DFT results

At the PBEsol level, bcc V ([111] axis strained uniaxially by +1.5%) shows a room-temperature resistivity of 25.2 uOhm cm. In the lab, unstrained V (bcc, Im-3m) shows a resistivity of 20 μΩ cm (300 K).
At the PBEsol level, TiGeSi in C2/c, #15 shows a room-temperature resistivity of 12.4 uOhm cm.
According to PBEsol, ScAlGa in I4/mmm, #139 has a room-temperature resistivity of 17.8 uOhm cm.
At the r2SCAN level, Nb5WSn2 in P-4m2, #115 (remark: doubtful) shows a room-temperature resistivity of 171.7 uOhm cm.